First-principles data

a dielectric-dependent hybrid + SOC gives a LaAl$_{x}$Sc$_{1-x}$O$_{3}$ (x = 0.75)/LaAl$_{x}$Sc$_{1-x}$O$_{3}$ (x = 0.5) heterostructure, strained to LaAl$_{0.5}$Sc$_{0.5}$O$_{3}$ (001) a VBO (LaAl$_{0.75}$Sc$_{0.25}$O$_{3}$ relative to LaAl$_{0.5}$Sc$_{0.5}$O$_{3}$) of 0.057 eV, a theoretical E$_{g}$(LaAl$_{0.75}$Sc$_{0.25}$O$_{3}$) of 6.084 eV and a theoretical E$_{g}$(LaAl$_{0.5}$Sc$_{0.5}$O$_{3}$) of 6.399 eV.
r²SCAN+rVV10 gives Fe(110) on a cubic La(111) substrate an interface separation energy of 3.17 J m-2, a shortest distance across the interface of 2.73 Å and a contact potential difference Φ(Fe) − Φ(La) of 1.45 eV.
r²SCAN+rVV10 with HSE06 band edges gives MgO(100) grown on InGaO$_{3}$(11$\bar{2}$0) a VBO (MgO relative to InGaO$_{3}$) of 0.24 eV and a CBO (MgO relative to InGaO$_{3}$) of 3.63 eV.
r²SCAN+rVV10 with HSE06 band edges predicts that a ZrH$_{2}$(101)/HfSiO$_{4}$(100) stack (remark: this method failed a lab check: a barrier's change between two metals on one substrate) has a Schottky barrier to the conduction band of 2.19 eV and a Schottky barrier to the valence band of 5.10 eV.